Computed values

| Formula | Space group | Case | Theory | Remark | Result |
|---|---|---|---|---|---|
| reaction Ta(NH3)Cp(CO)* → TaCp(CO)* + NH3* on N-terminated ε-TaN(10-11) | - | - | rev-vdW-DF2 | this method missed its lab check; the barrier may be far too high, as the path may not begin at the reactant's lowest pose | forward activation barrier from the adsorbed reactant 0.57 eV |
| gaseous Mo(O)Me⁻ | - | triplet, anion of: methyloxomolybdenum | r²SCAN-D4//ωB97X-D3(BJ) | the singlet is spin-contaminated, so the true gap is probably about twice this; a ground state's spin is unsure | singlet–triplet electronic energy gap (ES − ET) 0.12 eV |
| neutral Te atom interacting with a neutral Lu atom in vacuum | - | unrestricted formalism, lowest electronic state obtained | scalar-relativistic r²SCAN | - | number of unpaired electrons (nα − nβ) at r = 1.5 Å 1; number of unpaired electrons (nα − nβ) at r = 1.6 Å 1; number of unpaired electrons (nα − nβ) at r = 1.8 Å 1; number of unpaired electrons (nα − nβ) at r = 2 Å 1; number of unpaired electrons (nα − nβ) at r = 2.2 Å 1; number of unpaired electrons (nα − nβ) at r = 2.4 Å 1 |
| tetragonal lead titanium oxide | - | Al(Ti), using elemental reference phases for the atomic chemical potentials | DFT-HSE06 | a hybrid suits this metal reservoir poorly; not checked against measurements | midgap formation energy 1.77 eV; thermodynamically stable charge state at EF = E_VBM + Eg/2 -1 e; formation energy E_f of the defect with charge -1 for a Fermi level at the top of the valence band 3.34 eV |
| adsorption structure of SiCl2 on bare, non-hydroxylated m-HfO2(-111) | - | molecularly adsorbed at 0.76 per nm² | rev-vdW-DF2//r²SCAN+rVV10 | not checked against measurements; a bond of the surface opens | adsorption energy (negative if bound) -0.88 eV |
| gaseous 1-dimethylamino-2-methyl-2-propanol (Hdmamp) | - | O atom (bonded to H and C), molecule in vacuo | HSE06 ΔSCF on r²SCAN+rVV10 geometries | - | O 1s core-electron binding energy (CEBE) relative to vacuum after calibration to a single measured line 537.72 eV; ΔEB(O 1s) relative to O bound to 2 H in H2O(g) -2.18 eV |
| layered hexagonal (held flat) Al0.67Sc0.33N with Ga on 50% of the cation sites | - | stress-free, one quasi-random Ga24Sc16Al8N48 cell | HSE06 on r²SCAN+rVV10 geometries | this method missed its lab check | calculated VBM–CBM gap (counting any defect levels) 3.04 eV |
| splitting of chemisorbed CHNH2 into adsorbed CHNH and a hydrogen adatom on Si-terminated CoSi2(111) | - | - | harmonic transition-state theory on r²SCAN+rVV10//rev-vdW-DF2 | the same calculation in rev-vdW-DF2 missed its lab check on barriers | log10(k1/s⁻¹), forward step, T = 200 °C 5.2; log10(k1/s⁻¹), forward step, T = 300 °C 6.8; log10(k1/s⁻¹), forward step, T = 400 °C 7.9; common logarithm of the rate constant of the back reaction in s⁻¹ per site, at 300 °C and unit coverages 1.2 |
| moly disilicide | I4/mmm | (112) face, C11b, 15.7 Å slab model, p(1×1), relaxed, layer spacing d = 0.67 Å at the cleavage plane, both terminations Si, uppermost Si | DFT-r2SCAN | - | z − z_bulk (z along the outward surface normal) 0.05 Å; lateral displacement relative to the bulk-terminated position 0.37 Å; Bader effective charge Q -0.14 e; shortest Si-Si interatomic distance 2.347 Å |
| intermediate in the aqueous cleavage of the Si-C bond of Si(OH)3-C2H5 (a cluster model of a low-k film, as made or after a plasma) by F⁻ | - | 3 further explicit waters, etchant at 1 mol/L, associative path; at this point: adduct | ωB97M-V/SMD//B3LYP-D4 | - | Wiberg bond index of the Si–C bond to the leaving group 0.74; IAO net charge q(Si) of the central atom 1.81 e; partial charge on the leaving carbon from intrinsic atomic orbital analysis -0.72 e; Si–F Wiberg index for the newly created bond 0.43 |
| lanthanum and aluminum co-doped monoclinic ZrO2 (P21/c) on 6.25% and 6.25% of cation sites respectively, with 3.12% of O sites vacant for charge compensation | - | cell and ions relaxed to zero stress, single Zr28La2Al2O62 SQS cell | DFT-r2SCAN | - | orientationally averaged static dielectric constant, clamped cell 20.9; minimum principal value of the static relative permittivity tensor at fixed strain 18.0; median principal value of the static relative permittivity tensor, constant strain 21.3; largest principal static dielectric constant at fixed strain 23.4 |
| rhombohedral antimony tritelluride | R-3m | Na(i) | DD-RSH-CAM | a lower state may be missing; this method missed its lab check | highest stable charge state 1 e; lowest stable charge state q 0.00 e |
| low-density amorphous structure of InGaZnO4 at 4.75 grams per cubic centimetre | - | In atom (neighbours O at 2.04, 2.05, 2.12, 2.22 and 2.30 Å; nearest metal Ga at 2.89 Å; 3.99 Å from the defect) at an O vacancy holding one H (charge 0; as H on metal; the missing O was bonded to 2 In and 1 Ga; nearest metals Ga at 1.8 Å, In at 2.0 Å, In at 3.0 Å, Zn at 3.1 Å and In at 3.8 Å) | HSE06 on r²SCAN geometries | not checked against measurements; a learned potential made the glass; this method's Ga and In couplings were 30 to 70% too small in two measured radicals; the isotropic part lacks core polarization; this form is never the stable one in HSE06 | isotropic part of the ¹¹⁵In hyperfine tensor -16.2 MHz; ¹¹⁵In HFCC (smallest-magnitude principal component) -14.6 MHz; principal value of A(¹¹⁵In) with the second-largest magnitude -16.7 MHz; ¹¹⁵In hyperfine interaction along the principal axis of strongest coupling -17.4 MHz |
| silyl-transfer reaction MoO2Cl2 + SiH2Cl2 → MoO2(SiHCl2)Cl + HCl in the gas phase | - | - | CCSD(T)//ωB97X-D3(BJ) | not checked against measurements; its basis overbinds saddles with such heavy atoms, so the barrier is probably too low | singlet TS enthalpy relative to isolated reactants (T = 298 K) 165.0 kJ/mol |
| diamond cubic elemental silicon | - | Ru(i), charge +1, spin 1/2, about D2d symmetry, nucleus: Si with 4 Si at 2.35 to 2.36 Å, 4.53 Å from the atom with the most spin, mean of 4 alike | PBEsol on HSE06 geometries | the isotropic part lacks core polarization | isotropic ²⁹Si hyperfine parameter A_iso -17.7 MHz; anisotropic ²⁹Si hyperfine constant b (A∥ = a + 2b) -2.06 MHz |
| hexagonal Laves phase Ru2Sc | - | r2SCAN-optimized geometry | r²SCAN with spin–orbit coupling + Boltzmann transport with a constant relaxation time | the same calculation in r2SCAN missed its lab check on Hall coefficients for a constant mean free path; a component's sign depends on the scattering that is assumed; so anisotropic that a polycrystal's value can lie far from the mean | ordinary Hall coefficient for B ∥ a and ωcτ ≪ 1 at 295 K (RH < 0 for electrons) 2.14 ×10⁻¹⁰ m³/C; ordinary part of the weak-field Hall coefficient at 295 K for H//c (RH < 0 if electron-like) 3.01 ×10⁻¹⁰ m³/C; ordinary Hall coefficient R0 in the weak-field limit at 295 K, averaged over directions (negative for electron-like carriers) 2.43 ×10⁻¹⁰ m³/C |
| SiO2/Si(001) (model 2) | - | O atom (bonded to 2 Si at 1.63 to 1.66 Å with an angle of 141°; 2.9 Å from the defect's centre; 0.7 Å into the Si from the interface) at interstitial H (charge 0; spin moment 1 μB; 0.1 Å into the Si from the interface) in a stack | PBEsol ΔSCF on HSE06 geometries | atoms' shifts narrowly missed their lab check; one small model of the interface; includes this model's interface dipole | O 1s core-level shift in the initial-state approximation, relative to the average for atoms inside the amorphous SiO2 in the absence of the defect 0.08 eV; O 1s final-state shift, referenced to the mean peak position in the interior of the pristine amorphous SiO2 -1.33 eV |
| CH3C-covered Rh(111) | - | slab cell with a surface area of 1.01 nm² | rev-vdW-DF2 | - | mean energy of formation per adsorbate from CH4(g) and H2(g) at 1.0 per nm² 0.84 eV; mean energy of formation per adsorbate from CH4(g) and H2(g) at 4.0 per nm² 0.89 eV; mean energy of formation per adsorbate from CH4(g) and H2(g) at 5.0 per nm² 0.91 eV; mean energy of formation per adsorbate from CH4(g) and H2(g) at 6.0 per nm² 0.92 eV; mean energy of formation per adsorbate from CH4(g) and H2(g) at 7.0 per nm² 0.96 eV; mean energy of formation per adsorbate from CH4(g) and H2(g) at 7.9 per nm² 1.01 eV |
| aqueous ligand substitution [RuO(OH)4] + H2O2 → [RuO(O2)(OH)2(H2O)] + H2O | - | ligand, in any protonation state: peroxide | r²SCAN-D4/SMD//B3LYP-D4 with 12 explicit outer waters | not checked against measurements, and ωB97M-V/SMD's mean absolute error on binding constants is 1.8 log units; a structure keeps a stray imaginary mode; a ligand is largely a radical, so the oxidation state is only formal | logarithm of the equilibrium constant (log_10 K) at 25 °C 4.5 |
| wurtzite AlN(0001) thin film sandwiched between NbN(110) electrodes under short-circuit conditions | - | single-domain film of 8 cation layers, sharp interfaces, rocksalt NbN electrodes strained to the film lattice | LDA on r²SCAN+rVV10 geometries | the same calculation in r2SCAN+rVV10 missed its lab check; includes any change in the interface's bonding | ΔΦB for electrons (P away from electrode − P toward electrode) 0.66 eV |
| GaN(0001) with NH3 on one quarter of the topmost Ga atoms and NH2 on all the others | - | band of the N-H stretch of hydrogen-bonded NH3 bonded to Ga (the 3rd highest in wavenumber of 3 such; 3 modes per cell), 1.0 nm² per periodic cell | rev-vdW-DF2 | the slab has an unscreened polarization field | mean bond distance of the stretching bonds 1.051 Å |
| unsupported (111) nanosheet comprising 5 cationic layers of orthorhombic Pca21-ZrO2 | - | P ∥ c, 1 H2O(ads) per face and 1 H⁺ transferred (+ face → − face) per 46 Å² cell | r²SCAN+rVV10 | not checked against measurements | vertical distance from cation layer 1 to cation layer 2, counted from the surface with positive bound charge 2.976 Å; vertical distance from cation layer 2 to cation layer 3, counted from the surface with positive bound charge 2.959 Å; vertical distance from cation layer 3 to cation layer 4, counted from the surface with positive bound charge 2.967 Å; vertical distance from cation layer 4 to cation layer 5, counted from the surface with positive bound charge 2.965 Å |
| N_O in amorphous In-Ga-Zn-O (In:Ga:Zn = 1:3:2) | - | site mean | DFT-r2SCAN | a learned potential made the glass; not checked against measurements, and a related check on crystals missed; a single hole may be bound too weakly | (+/0) level's depth below the conduction band minimum 1.07 eV; (0/-) level's depth below the conduction band minimum 0.80 eV; (+/0) level relative to the valence band maximum 0.59 eV; (0/-) level relative to the valence band maximum 0.86 eV |
| thermal ALD of Ir on Ir(111) using Ir(EtCp)(COD) and (CH3)2NNH2 | - | doses: 10 Pa for 2 s then 100 Pa for 10 s, with 5 s purges, cod: 1,5-cyclooctadiene | a mean-field microkinetic model on optB88-vdW//rev-vdW-DF2 (worse than guessing on published processes) | this model missed its lab check; the model has no sink for the precursor's carbon, so any that stays limits growth; no growth of Ir, with solid C favoured; that may be false, as this functional puts deposition too far uphill | net growth per cycle of iridium at a deposition temperature of 100 °C 0.00 atoms/nm²; net growth per cycle of iridium at a deposition temperature of 200 °C 0.00 atoms/nm²; net growth per cycle of iridium at a deposition temperature of 300 °C 0.00 atoms/nm²; net growth per cycle of iridium at a deposition temperature of 400 °C 0.00 atoms/nm² |
| rock-salt magnesium monoxide | - | B(O) | DFT-HSE06 | - | PL band width W(300 K) for hole capture by the -1 state 0.71 eV |
| Ti at the Σ13 (320)[001] symmetric tilt grain boundary in fcc Cu | - | one solute atom per 0.69 nm² | RPBE | the same calculation in r2SCAN missed its lab check | min E_seg vs. substitutional solute in bulk Cu (E_seg < 0: segregation favored) -0.45 eV |
| amorphous In-Ga-Zn oxide (In:Ga:Zn = 1:1:2) | - | O atom (bonded to 2 In, 1 Ga and 1 Zn at 1.87 to 2.44 Å), defect-free, quenched sample 5 | r²SCAN with semicore states | such values missed their lab check; a learned potential made the glass | C_Q(¹⁷O) 4.78 MHz |
| neutral I atom interacting with a neutral Cs atom in vacuum | - | pair potential normalized to the Coulomb repulsion of the bare nuclei, lowest electronic state obtained | scalar-relativistic r²SCAN | not checked against measurements | screening function at an interatomic distance of 1.4 Å 0.00287; screening function at an interatomic distance of 1.5 Å 0.00222; screening function at an interatomic distance of 1.6 Å 0.00171; screening function at an interatomic distance of 1.8 Å 0.00102; screening function at an interatomic distance of 2 Å 0.000548; screening function at an interatomic distance of 2.2 Å 0.000234 |
| 3C-carborundum | F-43m | Gd(Si), BTE-RTA, T = 300 K, q = -1, n_def = 1e20 cm⁻³, carrier-phonon scattering not included | HSE06 (partly with r²SCAN force constants) + T-matrix and Boltzmann transport | the same calculation in r2SCAN missed its lab check on dopants that give free carriers; the defect's scattering is probably a little low; from a small supercell, whose images affect the defect strongly | frequency at which the cumulative κL reaches 50% of its total 6.1 THz; MFP below which phonons contribute 50% of the lattice thermal conductivity 86 nm |
| clean ruthenium (0001) surface | - | reaction RuO4 → RuO3* + O* at a full inhibitor layer of benzotriazole (bound by benzotriazole → C6H5N3*; 1.9 per nm²), less one molecule per cell,, in-plane cell area 1.57 nm² | rev-vdW-DF2//r²SCAN+rVV10 | not checked against measurements; its electronic state is in doubt | reaction energy from the separated reactants to the adsorbed products -4.48 eV |
| hydroxylated α-cristobalite SiO2(101) (single silanols, 4.9 OH/nm²) | - | band of the Mo-O stretch of O bonded to Mo and Si (mixed with the Si-O stretch of O bonded to Mo and Si; one mode per cell) at the reacting site after the step O-MoCl4* + NH3 → O-MoCl3(NH2)* + HCl (earlier: MoCl5 binds at O-H and loses Cl as HCl), 1.6 nm² per periodic cell | rev-vdW-DF2 | not checked against measurements; the product may have lower forms | IR intensity per cell from the dynamic dipole normal to the surface 340 km/mol |
| silyl-transfer reaction WBr5 + Si2H6 → W(SiH3)Br4 + SiH3Br in the gas phase | - | - | transition-state theory with Eckart tunneling on r²SCAN-D4//ωB97X-D3(BJ) | not checked against measurements; strong spin-orbit coupling is left out | base-10 logarithm of the limiting high-pressure rate constant k∞ in cm³ molecule⁻¹ s⁻¹ at 100 °C -33.2; base-10 logarithm of the limiting high-pressure rate constant k∞ in cm³ molecule⁻¹ s⁻¹ at 200 °C -29.5; base-10 logarithm of the limiting high-pressure rate constant k∞ in cm³ molecule⁻¹ s⁻¹ at 300 °C -27.1; base-10 logarithm of the limiting high-pressure rate constant k∞ in cm³ molecule⁻¹ s⁻¹ at 400 °C -25.3 |